compound & space group & system & functional & remark & result \\
\hline
CaCu2In & Pmma & neutral In vacancy, 32-atom cell & r2SCAN & - & average displacement of first-nearest-neighbor atoms away from the defect site 0.027 Å; largest displacement of a host atom 0.109 Å \\
FeCo6Ge & P-6m2 & neutral H interstitial, 24-atom cell, from the pure elements & r2SCAN+rVV10 & doubtful: it includes the strain energy of another functional's geometry & E$_{form}$ -0.10 eV \\
Mg$_{2}$CuInS$_{4}$ & I$\bar{4}$2m & (100) surface plane, d$_{slab}$ = 11.2 Å & r2SCAN+D4 & - & electron affinity χ 3.58 eV \\
Tl$_{2}$HgSe$_{2}$ & P2$_{1}$/c & neutral selenium vacancy (VSe), 30-atom supercell, elemental reference states & PBEsol & - & E$_{form}$ 0.95 eV \\
Fe$_{4}$Co & Fmmm & (010) surface plane, d$_{slab}$ = 7.9 Å & r2SCAN & - & magnetization M 2.59 Bohr magnetons per atom \\
PdV2S2Se4 & C2/m & sheet, 1 layer & HSE06 & doubtful: it includes the strain energy of another functional's geometry & formation enthalpy -0.67 eV atom⁻¹ \\
TiCoAl$_{5}$ & P4/mmm & - & PET-OMat-S (machine-learned potential) & - & volume per atom 15.4 Å³ per atom \\
D88 Zr$_{5}$Si$_{3}$ & - & cadmium on the silicon site (CdSi), 1 out of 12 & r2SCAN+rVV10 & - & energy of substitution 2.54 eV \\
Sn$_{2}$AsTe & R$\bar{3}$m & selenium on the tellurium site (SeTe), 1 out of 7 & r2SCAN & - & a 4.213 Å; unit-cell edge length c 21.24 Å; average distance from the dopant site to its 6 nearest neighbors 3.050 Å; change in average atomic volume -1.152 % \\
Al$_{4}$P$_{2}$AsSb & P3m1 & (11$\bar{2}$0) surface plane, d$_{slab}$ = 4.0 Å & PBEsol & - & γ$_{surf}$ 0.61 J/m² \\
Ti$_{2}$ZrMoSe$_{8}$ & C2/m & - & vdW-DF-C09 & - & magnetization M 0.10 Bohr magnetons per atom \\
SrY$_{4}$Se$_{5}$ & C2/m & - & PET-OMat-S (machine-learned potential) & - & formation enthalpy -1.81 eV atom⁻¹ \\
Ba$_{4}$Zr$_{3}$O$_{10}$ & I4/mmm & bromine on the oxygen site (BrO) (site 3 of 4), 1 out of 20 & r2SCAN & doubtful & energy of substitution 4.27 eV \\
Pb$_{4}$SnSeTe$_{4}$ & I4mm & (110) surface plane, d$_{slab}$ = 6.4 Å & r2SCAN & - & ionization potential 4.39 eV \\
RbHgSbSe$_{3}$ & P2$_{1}$/c & (001) surface plane, d$_{slab}$ = 4.2 Å & HSE06 & - & γ$_{surf}$ 0.15 J/m² \\
La$_{3}$InO$_{3}$ & C2/m & neutral oxygen vacancy (VO) (site 3 of 3), 28-atom supercell, elemental reference states & SevenNet-0 (machine-learned potential) & - & E$_{form}$ 5.73 eV \\
Ni2AuSe3 & P-3m1 & Pd substituting for Ni (6-fold site), 1 in 12 & r2SCAN & - & energy of substitution -0.09 eV \\
MgZnGaAl$_{2}$ & I4mm & indium on the aluminum site (InAl), 1 out of 10 & SevenNet-0 (machine-learned potential) & - & energy of substitution 0.42 eV \\
ScTi2Ga4 & I4/mmm & neutral Sc-on-Ga antisite, 28-atom cell & r2SCAN & - & average DOS within approximately ±0.4 eV of the Fermi level 0.757 states/eV per atom \\
CdHg2S3 & Cmc21 & (100) surface, 6.2 Å film & PBEsol & - & ionization potential 5.96 eV \\
Cu$_{2}$HgSiSe$_{4}$ & I$\bar{4}$2m & neutral silicon antisite on the copper site (SiCu), 32-atom supercell, elemental reference states & PET-OMAD-S (machine-learned potential) & - & E$_{form}$ 1.75 eV \\
Fe2PtNi & I-4m2 & (100) surface, 7.3 Å film & vdW-DF2 & doubtful: it includes the strain energy of another functional's geometry & γ$_{surf}$ 1.83 J/m² \\
cubic tin dioxide & Pa$\bar{3}$ & zinc on the tin site (ZnSn), 1 out of 16 & r2SCAN+rVV10 & - & energy of substitution 5.14 eV \\
NiAu$_{2}$Zn$_{3}$ & P4/mmm & (101) surface plane, d$_{slab}$ = 8.6 Å & LDA & - & calculated bandgap energy 0.00 eV \\